DFT results

| Crystal | Space group | Functional | Calculated band gap [eV] |
|---|---|---|---|
| tetragonal AgMgSe₄Zn₂ | I4̄2m | r2SCAN | 0.00 |